aqueous conversion of [Ru(C2H8N2)(H2O)4]³⁺ (octahedral, doublet, ligand bound by 2 amine N) to [Ru(C2H9N2)(OH)(H2O)4]³⁺ (octahedral, doublet, ligand bound by 1 amine N, protonated at amine N), balanced by liquid water; ligand, in any protonation state: ethylenediamine | LC-ωPBE-D3(BJ)/SMD//B3LYP-D4 with no outer waters (remark: not checked against measurements) | Gibbs energy change under standard-state conditions at 25 °C 36.5 kJ mol⁻¹
the aqueous conversion of [ZrF2(OH)2(H2O)2] (distorted octahedral, singlet) to [ZrF2(OH)2(H2O)3] (pentagonal bipyramidal, singlet), balanced by liquid water | ωB97M-V/SMD//B3LYP-D4 with no outer waters (remark: not checked against measurements) | Gibbs energy change under standard-state conditions at 25 °C 24.1 kJ mol⁻¹
aqueous conversion of [In(C6H4O2)(H2O)4]⁺ (octahedral, singlet, ligand bound by 2 phenolic O) to [In(C6H5O2)(OH)(H2O)4]⁺ (octahedral, singlet, ligand bound by 1 phenolic O, protonated at phenolic O), balanced by liquid water; ligand, in any protonation state: catecholate | PBE0-D3(BJ)/SMD//B3LYP-D4 with no outer waters (remark: not checked against measurements) | Gibbs energy change under standard-state conditions at 25 °C 22.6 kJ mol⁻¹
aqueous conversion of [CeCl(H2O)7]³⁺ (square antiprismatic, singlet) to [CeCl(H2O)9]³⁺ (bicapped square antiprismatic, singlet), balanced by liquid water | ωB97M-V/SMD//B3LYP-D4 with no outer waters (remark: not checked against measurements) | Gibbs energy change under standard-state conditions at 25 °C 34.7 kJ mol⁻¹
aqueous conversion of [Bi(C2H6O7P2)(H2O)6]⁺ (dodecahedral, singlet, ligand bound by 2 phosphoryl O, protonated at alcohol O and phosphoryl O ×2) to [Bi(C2H6O7P2)(H2O)5]⁺ (pentagonal bipyramidal, singlet, ligand bound by 2 phosphoryl O, protonated at alcohol O and phosphoryl O ×2), balanced by liquid water; ligand, in any protonation state: 1-hydroxyethane-1,1-diphosphonate | LC-ωPBE-D3(BJ)/SMD//B3LYP-D4 with no outer waters (remark: not checked against measurements) | Gibbs energy change under standard-state conditions at 25 °C -12.4 kJ mol⁻¹
aqueous conversion of [Al(C6H5O7)(OH)(H2O)2]⁻ (octahedral, singlet, ligand bound by 1 alcohol OH and 2 carboxyl O, protonated at coordinated alcohol O) to [Al(C6H5O7)(OH)(H2O)]⁻ (trigonal bipyramidal, singlet, ligand bound by 1 alcohol O and 2 carboxyl O, protonated at carboxyl O), balanced by liquid water; ligand, in any protonation state: citrate | ωB97M-V/SMD//B3LYP-D4 with no outer waters (remark: not checked against measurements) | Gibbs energy change under standard-state conditions at 25 °C 6.0 kJ mol⁻¹
aqueous conversion of [TiO(HPO4)(H2O)4] (distorted octahedral, singlet, ligand bound by 1 phosphoryl O, protonated at phosphoryl O) to [Ti(HPO4)(OH)2(H2O)2] (octahedral, singlet, ligand bound by 2 phosphoryl O, protonated at phosphoryl O), balanced by liquid water; ligand, in any protonation state: phosphate | LC-ωPBE-D3(BJ)/SMD//B3LYP-D4 with no outer waters (remark: not checked against measurements) | Gibbs energy change under standard-state conditions at 25 °C -5.8 kJ mol⁻¹
aqueous conversion of [Sb(OH)3] (trigonal pyramidal, singlet) to [Sb(OH)3(H2O)] (seesaw, singlet), balanced by liquid water | r²SCAN-D4/SMD//B3LYP-D4 with no outer waters (remark: not checked against measurements) | Gibbs energy change under standard-state conditions at 25 °C 9.5 kJ mol⁻¹
aqueous conversion of [CdCl(OH)(H2O)3] (distorted trigonal bipyramidal, singlet) to [CdCl(OH)(H2O)] (T-shaped, singlet), balanced by liquid water | PBE0-D3(BJ)/SMD//B3LYP-D4 with no outer waters (remark: not checked against measurements) | Gibbs energy change under standard-state conditions at 25 °C 0.6 kJ mol⁻¹
aqueous conversion of [Ta(C6H6O7)(OH)3(H2O)] (distorted octahedral, singlet, ligand bound by 1 alcohol O and 1 carboxyl O, protonated at carboxyl O ×2) to [Ta(C6H5O7)(OH)2(H2O)] (octahedral, singlet, ligand bound by 1 alcohol O and 2 carboxyl O, protonated at carboxyl O), balanced by liquid water; ligand, in any protonation state: citrate | PBE0-D3(BJ)/SMD//B3LYP-D4 with no outer waters (remark: not checked against measurements) | Gibbs energy change under standard-state conditions at 25 °C 20.0 kJ mol⁻¹
the aqueous conversion of [Ti(C3H4O3)(OH)2(H2O)2] (distorted octahedral, singlet, ligand bound by 1 alcohol O and 1 carboxyl O) to [Ti(C3H5O3)(OH)3] (trigonal bipyramidal, singlet, ligand bound by 1 alcohol OH and 1 carboxyl O, protonated at coordinated alcohol O), balanced by liquid water; ligand, in any protonation state: L-lactate | LC-ωPBE-D3(BJ)/SMD//B3LYP-D4 with no outer waters (remark: not checked against measurements) | Gibbs energy change under standard-state conditions at 25 °C 4.2 kJ mol⁻¹
aqueous conversion of [Cu(C2HO4)(H2O)5]⁺ (octahedral, doublet, ligand bound by 1 carboxyl O, protonated at carboxyl O) to [Cu(C2HO4)(H2O)4]⁺ (square pyramidal, doublet, ligand bound by 1 carboxyl O, protonated at carboxyl O), balanced by liquid water; ligand, in any protonation state: oxalate | r²SCAN-D4/SMD//B3LYP-D4 with no outer waters (remark: not checked against measurements) | Gibbs energy change under standard-state conditions at 25 °C 2.0 kJ mol⁻¹
the aqueous conversion of [MoO2(C4H5O6)(OH)(H2O)] (distorted octahedral, singlet, ligand bound by 1 alcohol OH and 1 carboxyl O, protonated at alcohol O, carboxyl O and coordinated alcohol O) to [MoO2(C4H5O6)(OH)(H2O)] (octahedral, singlet, ligand bound by 1 alcohol O and 1 carboxyl O, protonated at alcohol O and carboxyl O ×2), ligand, in any protonation state: L-tartrate | PBE0-D3(BJ)/SMD//B3LYP-D4 with no outer waters (remark: not checked against measurements) | Gibbs energy change under standard-state conditions at 25 °C 12.4 kJ mol⁻¹
aqueous conversion of [Pd(NH2OH)(OH)(H2O)2]⁺ (square planar, singlet, ligand bound by 1 amine N, protonated at O on N) to [Pd(NH2O)(H2O)2]⁺ (square planar, singlet, ligand bound by 1 O on N and 1 amine N), balanced by liquid water; ligand, in any protonation state: hydroxylamine | LC-ωPBE-D3(BJ)/SMD//B3LYP-D4 with no outer waters (remark: not checked against measurements) | Gibbs energy change under standard-state conditions at 25 °C 2.1 kJ mol⁻¹
the aqueous conversion of [Zn(NH2OH)2(H2O)4]²⁺ (octahedral, singlet, ligand bound by 1 O on N and 1 amine N, protonated at O on N and amine N) to [Zn(NH2OH)2(H2O)3]²⁺ (trigonal bipyramidal, singlet, ligand bound by 1 O on N and 1 amine N, protonated at O on N and amine N), balanced by liquid water; ligand, in any protonation state: hydroxylamine | PBE0-D3(BJ)/SMD//B3LYP-D4 with no outer waters (remark: not checked against measurements; a structure keeps a stray imaginary mode) | Gibbs energy change under standard-state conditions at 25 °C 10.7 kJ mol⁻¹
the aqueous conversion of [Fe(NH3)3(H2O)3]²⁺ (octahedral, quintet) to [Fe(NH3)3(H2O)3]²⁺ (octahedral, singlet) | LC-ωPBE-D3(BJ)/SMD//B3LYP-D4 with no outer waters (remark: not checked against measurements) | Gibbs energy change under standard-state conditions at 25 °C 97.1 kJ mol⁻¹
the aqueous conversion of [Zr(C3H2O4)(OH)2(H2O)3] (distorted pentagonal bipyramidal, singlet, ligand bound by 2 carboxyl O) to [Zr(C3H2O4)(OH)2(H2O)2] (octahedral, singlet, ligand bound by 2 carboxyl O), balanced by liquid water; ligand, in any protonation state: malonate | ωB97M-V/SMD//B3LYP-D4 with no outer waters (remark: not checked against measurements) | Gibbs energy change under standard-state conditions at 25 °C -7.6 kJ mol⁻¹
aqueous conversion of [Zn(NH2OH)2(H2O)4]²⁺ (octahedral, singlet, ligand bound by 1 O on N and 1 amine N, protonated at O on N and amine N) to [Zn(NH2OH)2(H2O)4]²⁺ (octahedral, singlet, ligand bound by 1 O on NH and 1 amine N, protonated at O on N and coordinated O on N), ligand, in any protonation state: hydroxylamine | ωB97M-V/SMD//B3LYP-D4 with no outer waters (remark: not checked against measurements; a structure keeps a stray imaginary mode) | Gibbs energy change under standard-state conditions at 25 °C 19.9 kJ mol⁻¹
aqueous conversion of [Ga(C2H7NO)(H2O)4]³⁺ (octahedral, singlet, ligand bound by 1 alcohol OH and 1 amine N, protonated at coordinated alcohol O) to [Ga(C2H7NO)(H2O)5]³⁺ (octahedral, singlet, ligand bound by 1 amine N, protonated at alcohol O), balanced by liquid water; ligand, in any protonation state: ethanolamine | ωB97M-V/SMD//B3LYP-D4 with no outer waters (remark: not checked against measurements) | Gibbs energy change under standard-state conditions at 25 °C 14.7 kJ mol⁻¹
the aqueous conversion of [Ce(HPO4)(H2O)8]⁺ (tricapped trigonal prismatic, doublet, ligand bound by 1 phosphoryl O, protonated at phosphoryl O) to [Ce(HPO4)(H2O)7]⁺ (dodecahedral, doublet, ligand bound by 1 phosphoryl O, protonated at phosphoryl O), balanced by liquid water; ligand, in any protonation state: phosphate | PBE0-D3(BJ)/SMD//B3LYP-D4 with no outer waters (remark: not checked against measurements) | Gibbs energy change under standard-state conditions at 25 °C -6.2 kJ mol⁻¹
aqueous conversion of [VOF(OH)2] (tetrahedral, singlet) to [VO2F(H2O)2] (trigonal bipyramidal, singlet), balanced by liquid water | ωB97M-V/SMD//B3LYP-D4 with no outer waters (remark: not checked against measurements) | Gibbs energy change under standard-state conditions at 25 °C 23.4 kJ mol⁻¹
the aqueous conversion of [Sr(C2H4NO2)(H2O)7]⁺ (dodecahedral, singlet, ligand bound by 1 carboxyl O) to [Sr(C2H4NO2)(H2O)5]⁺ (pentagonal bipyramidal, singlet, ligand bound by 1 amine N and 1 carboxyl O), balanced by liquid water; ligand, in any protonation state: glycinate | r²SCAN-D4/SMD//B3LYP-D4 with no outer waters (remark: not checked against measurements) | Gibbs energy change under standard-state conditions at 25 °C 14.4 kJ mol⁻¹
aqueous conversion of [HfCl(OH)2(H2O)4]⁺ (pentagonal bipyramidal, singlet) to [HfCl(OH)2(H2O)3]⁺ (octahedral, singlet), balanced by liquid water | PBE0-D3(BJ)/SMD//B3LYP-D4 with no outer waters (remark: not checked against measurements) | Gibbs energy change under standard-state conditions at 25 °C -16.1 kJ mol⁻¹
aqueous conversion of [Cd(H2O2)(OH)2(H2O)2] (distorted square pyramidal, singlet, ligand bound by 1 OH, protonated at O and coordinated O) to [Cd(HO2)(OH)(H2O)3] (square pyramidal, singlet, ligand bound by 1 O, protonated at O), balanced by liquid water; ligand, in any protonation state: peroxide | LC-ωPBE-D3(BJ)/SMD//B3LYP-D4 with no outer waters (remark: not checked against measurements) | Gibbs energy change under standard-state conditions at 25 °C 1.3 kJ mol⁻¹
aqueous conversion of [MoF(OH)4(H2O)]⁻ (distorted octahedral, triplet) to [MoOF(OH)2(H2O)]⁻ (trigonal bipyramidal, singlet), balanced by liquid water | r²SCAN-D4/SMD//B3LYP-D4 with no outer waters (remark: not checked against measurements) | Gibbs energy change under standard-state conditions at 25 °C 49.0 kJ mol⁻¹
aqueous conversion of [Si(C2O4)2(H2O)2] (octahedral, singlet, ligand bound by 4 carboxyl O) to [Si(C2HO4)(C2O4)(OH)(H2O)2] (octahedral, singlet, ligand bound by 3 carboxyl O, protonated at carboxyl O), balanced by liquid water; ligand, in any protonation state: oxalate | PBE0-D3(BJ)/SMD//B3LYP-D4 with no outer waters (remark: not checked against measurements) | Gibbs energy change under standard-state conditions at 25 °C 24.3 kJ mol⁻¹
aqueous conversion of [MoO2(C6H7O7)(OH)] (octahedral, singlet, ligand bound by 1 alcohol O and 2 carboxyl O, protonated at carboxyl O ×3) to [MoO(C6H6O7)(OH)2] (octahedral, singlet, ligand bound by 1 alcohol O and 2 carboxyl O, protonated at carboxyl O ×2), balanced by liquid water; ligand, in any protonation state: citrate | ωB97M-V/SMD//B3LYP-D4 with 12 explicit outer waters and a learned potential's vibrations (remark: not checked against measurements; unsure by about 10 kJ/mol) | Gibbs energy change under standard-state conditions at 25 °C 27.0 kJ mol⁻¹
the aqueous conversion of [GeF(OH)3(H2O)] (trigonal bipyramidal, singlet) to [GeF(OH)3] (tetrahedral, singlet), balanced by liquid water | r²SCAN-D4/SMD//B3LYP-D4 with no outer waters (remark: not checked against measurements) | Gibbs energy change under standard-state conditions at 25 °C -3.1 kJ mol⁻¹
aqueous conversion of [Zr(O2)(OH)3(H2O)]⁻ (roughly trigonal prismatic, singlet, ligand bound by 2 O) to [Zr(HO2)(OH)4]⁻ (trigonal prismatic, singlet, ligand bound by 1 O and 1 OH, protonated at coordinated O), balanced by liquid water; ligand, in any protonation state: peroxide | ωB97M-V/SMD//B3LYP-D4 with no outer waters (remark: not checked against measurements) | Gibbs energy change under standard-state conditions at 25 °C 12.1 kJ mol⁻¹
the aqueous conversion of [Au(CH2N5)(H2O)] (linear, singlet, ligand bound by 1 ring N) to [Au(CH3N5)(OH)] (linear, singlet, ligand bound by 1 ring N, protonated at ring N), balanced by liquid water; ligand, in any protonation state: 5-aminotetrazolate | LC-ωPBE-D3(BJ)/SMD//B3LYP-D4 with no outer waters (remark: not checked against measurements) | Gibbs energy change under standard-state conditions at 25 °C -2.5 kJ mol⁻¹
aqueous conversion of [Y(C4H4O6)(H2O)5]⁺ (dodecahedral, singlet, ligand bound by 1 alcohol OH and 2 carboxyl O, protonated at alcohol O and coordinated alcohol O) to [Y(C4H4O6)(H2O)4]⁺ (capped trigonal prismatic, singlet, ligand bound by 1 alcohol OH and 2 carboxyl O, protonated at alcohol O and coordinated alcohol O), balanced by liquid water; ligand, in any protonation state: L-tartrate | LC-ωPBE-D3(BJ)/SMD//B3LYP-D4 with no outer waters (remark: not checked against measurements) | Gibbs energy change under standard-state conditions at 25 °C 4.3 kJ mol⁻¹
the aqueous conversion of [CrO2Cl2(H2O)2] (distorted octahedral, singlet) to [CrO2Cl2] (tetrahedral, singlet), balanced by liquid water | PBE0-D3(BJ)/SMD//B3LYP-D4 with no outer waters (remark: not checked against measurements) | Gibbs energy change under standard-state conditions at 25 °C -30.9 kJ mol⁻¹